{"compound": "gallium(III) nitride", "system": "F–In defect pair (F_N–In_Ga), charge +1, spin 1/2, about Cs symmetry, nucleus: Ga with 4 N at 1.93 to 1.95 Å, 3.26 Å from the atom with the most spin, mean of 2 alike", "method": "r2SCAN on HSE06 geometries", "remark": "this charge is never the stable one; the sign means little, as η is near 1", "e²qQ/h for ⁶⁹Ga [MHz]": 3.73}
{"compound": "CaF2", "space_group": "Fm-3m", "system": "Na on Ca's site next to Y on Ca's site, charge 0, atom: Y with 8 F at 2.22 to 2.30 Å, part of the defect", "method": "PBEsol ΔSCF on r2SCAN geometries", "remark": "such values missed their lab check, which had only other elements", "Y 3d BE shift referenced to the yttrium-on-calcium defect with charge +1 [eV]": -0.56}
{"compound": "Si3N4/Si(001)", "system": "N atom (bonded to 2 Si at 1.62 to 1.68 Å with an angle of 132°; 4.0 Å from the defect's centre; 0.4 Å into the amorphous Si3N4 from the interface) at a Si vacancy (charge 0; 2.5 Å into the Si from the interface) in a stack", "method": "HSE06 ΔSCF", "remark": "atoms' shifts narrowly missed their lab check; one small model of the interface; atoms move off their sites", "XPS binding-energy shift of N 1s from the same atom's defect-free value [eV]": 0.66}
{"compound": "the aqueous cleavage of the Si-N bond of Si(CH3)2(NH2)-NHSiH3 (a cluster model of SiCN) by H2F3⁻", "system": "3 further explicit waters, etchant at 1 mol/L, associative path", "method": "r2SCAN-D4/SMD//B3LYP-D4", "remark": "this method missed its lab check; the change with temperature is unreliable; probably overstates the barrier, as another protonated group would leave first; ωB97M-V's Si-N barriers are far below those from measured etch rates", "log10 of the per-bond transition state theory rate in s⁻¹ at 80 °C in 1 M etchant": 6.3}
{"compound": "β-Si3N4(0001) surface with 6.0 F atoms and 6.0 NH groups per nm²", "system": "etch step (*N)2SiF2 + HF(g) + HF(g) → (*N)SiF3 + *NH + HF(g) (HF breaking the Si-N back bond, with a second HF as the proton's relay; once the site has reacted with 1 HF; the site also has a dative bond to *NH2), lateral cell size: 1.50 nm²", "method": "r2SCAN+rVV10", "remark": "this method missed its lab check on barriers; a higher saddle may lie on the way; a lower path may exist", "activation barrier relative to the adsorbed reactants [eV]": 1.44, "TS energy relative to isolated reactants [eV]": 0.25}
{"compound": "amorphous gallium zinc oxide with an atomic Ga:Zn ratio of 2:1", "system": "48 Ga atoms, defect-free quenched configuration #3", "method": "r2SCAN meta-GGA", "remark": "not checked against measurements; a learned potential made the glass", "SD over atoms of the Ga 1s chemical shift (initial state) [eV]": 0.26, "initial-state min(E_B) − ⟨E_B⟩ for Ga 1s [eV]": -0.61, "largest upward shift of the Ga 1s core-level binding energy from its site-averaged value (initial-state model) [eV]": 0.62}
{"compound": "aluminum arsenide", "system": "H–H defect pair (H_i–H_i), q = 0, approximately D2d symmetry", "method": "HSE06 at r2SCAN's lattice", "hydrogen–hydrogen bond distance in the defect centre (cell of 64 sites, Brillouin zone sampled at one point) [Å]": 0.763}
{"compound": "MgZnO2:In (space group Pmc2₁) with In substituting 6.25% of Mg, [In_Mg] = 1.3×10²¹ cm⁻³", "system": "chemically ordered alloy, periodic neutral impurities, r2SCAN lattice of the undoped host, spin-orbit coupling neglected", "method": "LAK on r2SCAN geometries", "remark": "not checked against measurements", "ε_F − ε_c for the undoped host with a jellium background at matched electron concentration [eV]": 1.086}